Ta₃WMn₂ [P4/mmm, No. 123] was studied in r²SCAN, where its tantalum 5d density of states at the Fermi energy per eV per tantalum atom equals 0.28, its tungsten 5d density of states at the Fermi energy per eV per tungsten atom equals 1.36 and its manganese 3d density of states at the Fermi energy per eV per manganese atom equals 0.69.
Within r²SCAN, CeHgSbO [P4/nmm] is found to have a d_NN(Ce–O) of 2.42 Å and a d_NN(Hg–Sb) of 2.94 Å.
Within r2SCAN+rVV10, Ba₂CaCl₆ [Immm, No. 71] is found to have an atomic volume of 29.7 Å³ per atom.
La₆ZnGa₅ [Immm, No. 71] was studied in r²SCAN, where its atomic volume equals 26.9 Å³ per atom.